Computed values

When Ni(CH2CHCH2) adsorbed on Ni-terminated δ-Ni2Si(100) (axes b < a < c) precovered with 8.6 SiCl per nm² (1.05 nm² cell) is calculated with RPBE//rev-vdW-DF2 (remark: the same calculation in rev-vdW-DF2 missed its lab check on clean surfaces; the layer rearranges into a lower form than its reference; it binds differently on the clean surface), the weakening of adsorption relative to the clean surface (positive if weaker) is 1.52 eV.